First-principles data

Formula, System, Functional, Remark, EB(Ga 2p3/2) − EB(substrate Ga 2p3/2) [eV]
"hydroxylated β-Ga₂O₃(010) (5.8 terminal OH/nm², 5.8 bridging OH/nm²)", "surface Ga atom (bonded to 5 O, and to Cl of the adsorbate; 1.8 Å below the adsorbate-free surface's top heavy atom) beside reacted SiMe3Cl (split into C3H9Si (on O) and Cl (on Ga)), coverage 0.73 per nm²", PBEsol ΔSCF on r²SCAN+rVV10 geometries, "its lab check passed, but had no case like this; other products may be lower", 0.04